## hexagonal lanthanum sesquioxide (P-3m1), H–Si defect pair (Hᵢ–Si_La), charge state +1, total spin 1/2, approximate point group C1
DFT-HSE06 results
remark: this charge is never the stable one; probably depends on the cell's size
total hydrogen spin population: 0.00 electrons
total lanthanum spin population: 0.55 electrons
total oxygen spin population: 0.44 electrons
total silicon spin population: 0.00 electrons

## a-InGaZnO (In:Ga:Zn = 2:1:3), O atom (bonded to 2 In and 2 Zn; 3.80 Å from the defect) at interstitial H (charge -1; as H on metal; nearest metals In at 1.8 Å, Zn at 2.4 Å, Zn at 2.5 Å, In at 2.8 Å and Zn at 3.0 Å)
DFT-r2SCAN results
remark: not checked against measurements; a learned potential made the glass; usually not the lowest form at this charge; without the cell's charged background, about 0.2 eV higher per unit of positive charge; with the core hole its sign may differ
initial-state O 1s core-level binding energy shift relative to the O average in the defect-free film: -0.36 eV
initial-state O 1s core-level shift (CLS) from the same atom's binding energy in the pristine structure: -0.06 eV

## scission of surface-bound CH₂C(O)CHCO into surface-bound CH₂C(CH)O and CO on Pt(111)
harmonic transition-state theory on RPBE//rev-vdW-DF2 results
log₁₀ of the forward rate constant k_f (s⁻¹) at 200 °C: 7.9
log₁₀ of the forward rate constant k_f (s⁻¹) at 300 °C: 9.1
log₁₀ of the forward rate constant k_f (s⁻¹) at 400 °C: 9.9
log10 of the reverse rate constant in s⁻¹ at 300 °C, per site at unit coverages: 1.3

## bare Ni(111) surface, ordered monolayer of the carboxylic acid C5H10O2 (R-COOH → RCOO* + ½ H2, R = butyl), molecules packed at 3.85 per nm², 1 to a cell
optB88-vdW on rev-vdW-DF2 geometries results
remark: this kind of calculation missed its lab check; such changes were mostly too negative; noisy by about 0.05 eV
work function shift relative to the uncoated surface: -1.32 eV

## a-InGaZnO (In:Ga:Zn = 3:2:1), O atom (bonded to 1 In, 1 Ga and 1 Zn; 3.02 Å from the defect) at an O vacancy holding one H (charge -1; as H on metal; the missing O was bonded to 2 In, 1 Ga and 1 Zn; nearest metals Ga at 1.6 Å, In at 2.1 Å, In at 2.2 Å, Zn at 2.9 Å and Zn at 3.0 Å)
DFT-r2SCAN results
remark: such values missed their lab check; a learned potential made the glass; it may ionize in a larger cell; metals trap two of the electrons, and in HSE06 such forms are almost never as stable as charge +1
¹⁷O C_Q: 4.28 MHz
electric field gradient asymmetry parameter: 0.56

## a-InGaZnO (In:Ga:Zn = 1:1:4), Zn atom (neighbours O at 1.94, 2.00 and 2.01 Å; H at 1.57 Å; nearest metal Zn at 2.85 Å; 1.57 Å from the defect) at an O vacancy with one H 3.6 Å away (charge -1; as H on metal; the missing O was bonded to 2 In and 2 Zn; the metals nearest to the vacant site are In at 1.8 Å, In at 2.1 Å, Zn at 2.3 Å, Zn at 2.4 Å and In at 3.5 Å)
LAK ΔSCF on r²SCAN geometries results
remark: not checked against measurements; a learned potential made the glass; it may ionize in a larger cell; metals trap two of the electrons, and in HSE06 such forms are almost never as stable as charge +1; without the cell's charged background, about 0.2 eV higher per unit of positive charge
Zn 2p core-level binding energy shift relative to the Zn average in the defect-free film: 0.02 eV

## reconstructed F-terminated amorphous Al₂O₃, one impact of a neutral 15 eV Ar atom, incidence 0° from the normal, target 0.1 Å from the outermost atom, F, straight path 0.07 Å from F elevated 1.3 Å above the top and 0.98 Å from Al at the top, T_slab = 0 K, depth counted down from the host's highest atom, negative above
r²SCAN molecular dynamics results
remark: one trajectory, not a mean; a learned potential made the glass
distance from the projectile to the nearest atom at 105.2 fs: 3.08 Å
distance from the projectile to the nearest atom at 147.1 fs: 2.91 Å
distance from the projectile to the nearest atom at 188.8 fs: 2.70 Å
distance from the projectile to the nearest atom at 229.9 fs: 3.06 Å
distance from the projectile to the nearest atom at 313.9 fs: 3.43 Å
distance from the projectile to the nearest atom at 355.9 fs: 3.60 Å

## monoclinic hafnium(IV) oxide (P2₁/c), Sc–Nb defect pair (ScHf–NbHf), charge state 0
DFT-r2SCAN results
Bader charge of one O atom 3.0 Å from the defect center: -1.32 e
Bader charge of one Hf atom 3.1 Å from the defect center: 2.65 e
Bader charge of one O atom 3.2 Å from the defect center: -1.31 e
Bader charge of one O atom 3.6 Å from the defect center: -1.31 e
Bader charge of one O atom 3.8 Å from the defect center: -1.35 e
Bader charge of one O atom 4.0 Å from the defect center: -1.35 e

## the reaction SiH4* → SiH3* + H* on Si-terminated tetragonal MoSi2(112) precovered with 4.0 PF3 per nm², 1.24 nm² cell
harmonic transition-state theory on optB88-vdW//rev-vdW-DF2 results
remark: the same calculation in rev-vdW-DF2 missed its lab check on clean surfaces' barriers; the layer has a lower arrangement that the search missed; the surface itself rearranges; counts from the reactant's rearranged layer; the top may be too high, as its layer is in a higher form than the reactant's; the search may have missed a lower arrangement of the layer
log₁₀ of the reaction probability per gas-surface collision at 300 °C, without blocking by the layer: -7.2

## clean Ru(0001) surface, band of the antisymmetric deformation of CH3 bonded to Al and Ru (2 modes per cell) at the reacting site after the step AlMe3 → AlMe2* + Me*, A_cell = 1.0 nm²
r²SCAN+rVV10 results
remark: not checked against measurements; the product may have lower forms
infrared intensity I_⊥ (per cell, field perpendicular to the surface plane): 0.1 km/mol

## aqueous cleavage of the Ge-Si bond of Ge(OH)2-Si on an edge of a ten-atom cage cut from silicon and capped with H, as on a (100) face, with Si elsewhere (a cluster model of SiGe) by water, in neat water with 3 additional explicit waters, direct route without adduct formation
B3LYP-D4/C-PCM results
remark: this method missed its lab check; rough, as its top isn't a saddle; ωB97M-V's barriers for Ge and SiGe are far above those from measured etch rates
free energy rise between the two structures that determine the ωB97M-V barrier (25 °C): 142.1 kJ/mol

## bare Rh(111) surface, ordered monolayer of the thiol C12H23F3S (R-SH → RS* + ½ H2, R = 12,12,12-trifluorododecyl)
BEEF-vdW on rev-vdW-DF2 geometries results
remark: this kind of calculation missed its lab check
coverage Γ of lowest E per molecule (tested at 3.22, 4.02 and 4.6): 4.02 molecules/nm²

## BF₃ adsorbed on the fluorinated m-ZrO₂(-111) surface with a surface F density of 18.0 nm⁻², molecular adsorbate, areal density 0.75 nm⁻²
r²SCAN+rVV10 results
remark: the surface is metastable, as it has a lower form; a bond of the surface opens
net atoms-in-molecules (Bader) charge on the adsorbate: 0.01 e
vacuum level shift upon adsorption: 0.47 eV

## first transition state in the aqueous cleavage of the B-O bond of B(OH)2-OSi(OH)3 (a cluster model of borosilicate glass) by H3PO4, 4 further explicit waters, etchant at 1 mol/L, associative path; at this point: B-O forms
ωB97M-V/SMD//B3LYP-D4 results
Wiberg bond index of the B–O bond to the leaving group: 0.90
partial charge on the central B from IAO population analysis: 0.92 e
leaving O atom charge (IAO): -0.88 e
forming-bond B–O Wiberg index: 0.28

## amorphous In-Ga-Zn oxide (In:Ga:Zn = 2:3:1), Ga atom (bonded to 4 O; 2.76 Å from the defect) at an O vacancy (charge +2; the missing O was bonded to 1 In and 2 Ga; nearest metals Ga at 2.2 Å, In at 2.2 Å, Ga at 2.8 Å, Zn at 3.0 Å and In at 3.1 Å)
DFT-r2SCAN results
remark: not checked against measurements; a learned potential made the glass; without the cell's charged background, about 0.2 eV higher per unit of positive charge; with the core hole its sign may differ
initial-state Ga 1s core-level binding energy shift relative to the Ga average in the defect-free film: 0.03 eV
initial-state Ga 1s core-level shift (CLS) from the same atom's binding energy in the pristine structure: -0.10 eV

## S diffusion along the Σ27 (115)[1-10] symmetric tilt grain boundary in fcc Cu
RPBE results
remark: the same calculation in r2SCAN missed its lab check
Q along [1-10] (formation + migration): 0.61 eV
Q along [55-2] (formation + migration): 0.96 eV
minimum activation energy over directions, referenced to bulk diffusion: -0.67 eV
difference between grain-boundary and bulk activation energies plus segregation energy (lowest-barrier direction): -0.94 eV

## Ni(tmeda)Cl2 adsorbed on Al/Ni-terminated NiAl(110) precovered with 7.3 CH3 per nm², 1.64 nm² cell, tmeda: tetramethylethylenediamine
rev-vdW-DF2 results
net QTAIM charge on the adsorbate: -0.67 e
Δφ on adsorption: -1.35 eV
highest-frequency harmonic mode of the adsorbate: 3059 cm-1

## S substituting for Al at the Σ5 (310)[001] symmetric tilt grain boundary in θ-CuAl2, solute coverage 2.2 atoms/nm²
DFT-r2SCAN results
remark: may include another fault beside the boundary
closest S-Al approach: 2.34 Å
S solute Bader net charge: -1.71 e
change in grain boundary normal expansion with respect to the clean boundary: 0.04 Å

## amorphous Ga-Zn oxide (Ga:Zn = 1:1), Ga atom (bonded to 4 O; 3.97 Å from the defect) at interstitial H (charge -1; as H on metal; nearest metals Zn at 1.6 Å, Zn at 1.8 Å, Ga at 2.8 Å, Zn at 2.9 Å and Zn at 2.9 Å)
DFT-r2SCAN results
remark: such values missed their lab check; a learned potential made the glass; usually not the lowest form at this charge; the sign means little, as η is near 1
NQCC C_Q for Ga-71: -21.5 MHz
electric field gradient asymmetry parameter: 0.90

## amorphous Ta2O5 with 4.7 OH per nm², Si atom (bonded to N and 3 C) of intact adsorbed SiMe3(NMe2), coverage 0.79 per nm²
PBEsol ΔSCF on r²SCAN+rVV10 geometries results
remark: its lab check passed, but had no case like this; one small patch, and a learned potential made the glass; the surface is metastable, as it has a lower form; at best metastable, as a reacted form is lower
binding energy E_b of the silicon 2p3/2 level with respect to the vacuum level of the surface without adsorbates (calibrated to one measured line): 105.19 eV

## gas-phase dissociative electron attachment e⁻ + Te(OH)(OtBu) → Te(OtBu) + OH⁻
r²SCAN-D4//ωB97X-D3(BJ) results
remark: not checked against measurements
thermodynamic energy threshold E_thr at 0 K: 1.16 eV

## the first intermediate in the aqueous cleavage of the Ge-O bond of GeF3-OSi(OH)3 (a cluster model of a silicate of Ge) by HF, 3 further explicit waters, etchant at 1 mol/L, associative path; at this point: adduct
B3LYP-D4/C-PCM results
distance between the central Ge and the leaving O: 1.757 Å

## Gd-doped tetragonal (P42/nmc) HfO₂ with Gd on 6.25% of cation sites and compensating vacancies on 1.56% of O sites, coherent with the (111) plane of the polar phase at -3% biaxial strain, in its own most stable orientation, one SQS supercell (Hf₃₀Gd₂O₆₃)
r²SCAN+rVV10 results
remark: this method missed its lab check; the tetragonal cell is distorted, and is tetragonal only on average
total energy difference with respect to the Pca2_1 ferroelectric film: -22.5 meV per formula unit

## amorphous GaZnO_x (Ga/Zn = 2/1), Ga atom (neighbours O at 1.80, 1.81 and 1.86 Å; H at 1.61 Å; nearest metal Ga at 3.04 Å; 1.61 Å from the defect) at an O vacancy holding one H (charge +1; as H on metal; the missing O was bonded to 3 Ga; nearest metals Ga at 1.7 Å, Ga at 2.1 Å, Ga at 3.0 Å, Ga at 3.0 Å and Zn at 3.1 Å)
LAK ΔSCF on r²SCAN geometries results
remark: not checked against measurements; a learned potential made the glass; without the cell's charged background, about 0.2 eV higher per unit of positive charge
Ga 2p core-level binding energy shift relative to the Ga average in the defect-free film: 0.18 eV

## 2H-moly disulfide (P6₃/mmc), Ti–C defect pair (TiMo–CS), 2H structure with measured lattice constants, Cs-symmetric defect in charge state 0
DFT-r2SCAN results
⟨d(C–Mo)⟩ over 2 Mo neighbors of the defect C: 1.991 Å
total spin magnetic moment: 0 μ_B

## wurtzite GaN (P63mc), In on Ga's site next to interstitial H, charge -1, atom: Ga with 1 H at 1.84 Å and 4 N at 1.95 to 2.01 Å, 1.8 Å from the defect
PBEsol ΔSCF on r²SCAN geometries results
remark: such values missed their lab check, which had only other elements
Ga 2p XPS chemical shift relative to the defect-free host: -0.73 eV

## a-LaAlO₃, reaction La-O + HBr → La-Br + H-O of one molecule with one La-O bond, at one 2.79 Å bond chosen for a low-lying TS, where the attacked La has 6 O neighbors and the leaving O has 4 La, at 87°, 127° and 130° to the bond
r²SCAN+rVV10 results
remark: this method missed its lab check on reaction energies; a learned potential made the glass; other bonds change too; the search is unsure in glasses with a metal; the molecule falls apart with no barrier; the attacked bond doesn't fully break
ΔE_rxn (vs. free molecule + empty glass, negative = favourable): -1.04 eV

## free-standing ZrO₂ slab (parent phase: antipolar orthorhombic Pbca, orientation: (001), cation layers: 6), a × b × c = 10.1 × 5.3 × 5.1 Å for indexing, unterminated, 1 Al_Zr and 1 H_i in a 53 Å² surface cell, dopants in the sub-surface cation layer
PBEsol on r²SCAN+rVV10 geometries results
remark: the same calculation in r2SCAN+rVV10 missed its lab check; includes a lasting rearrangement of the host; includes a lasting rearrangement of the host with the dopants in the middle; includes a rearrangement of a face with the dopants in the middle
segregation energy E_seg relative to the slab centre (negative = favourable): -1.050 eV per Al

## ZrN (Fm-3m), under a constant hydrostatic pressure of 8 GPa, in tension along [111], other stresses relaxed, stress and strain counted from the hydrostatic state
DFT-r2SCAN results
remark: past the first instability in r2SCAN
true tensile stress at 22.5% strain: 73.2 GPa
true tensile stress at 25% strain: 79.7 GPa
true tensile stress at 27.5% strain: 85.4 GPa
true tensile stress at 30% strain: 90.6 GPa
true tensile stress at 32.5% strain: 95.2 GPa
true tensile stress at 35% strain: 99.2 GPa

## anatase TiO₂(001) hydroxylated to 4.7 terminal OH groups/nm², surface O atom (bonded to H and 2 Ti; 0.9 Å below the adsorbate-free surface's top heavy atom) beside the adsorbed product of the step OH* + MeSO3H → O3SMe* + H2O, adsorbed at a surface density of 0.78 × 10¹⁴ per cm²
r²SCAN+rVV10 results
remark: the real surface's full reconstruction is left out; the product may have lower forms
O–H bond length: 0.97 Å
shortest O–Ti bond length: 1.92 Å
maximum O–Ti bond length: 2.60 Å

## Si_Al defect near the interface between amorphous Al₂O₃ and the amorphous SiO₂ beneath it, site in the amorphous Al₂O₃ film, 1.7 Å off interface 2, CN = 4 (O)
HISS results
remark: one site in one model; a metastable level in HSE06; the glass itself may hold the carrier; includes a wider rearrangement of the stack; not converged with the cell's size; the same calculation in HSE06 missed its lab check
E_t − E_v (+1/0), a-Al₂O₃: 6.05 eV

## the gas-phase silylation SiBr4 + SiHCl3 → SiBr3SiCl3 + HBr
ωB97X-D3(BJ) results
Si-Si distance (new bond in the first product): 2.30 Å
Si-Si Mayer bond order (new bond in the first product): 0.90
first-product Hirshfeld net charge on the reaction-site Si: 0.18 e
length of the newly formed H–Br bond in the second product: 1.42 Å
second-product Mayer bond order for the newly created H–Br bond: 0.99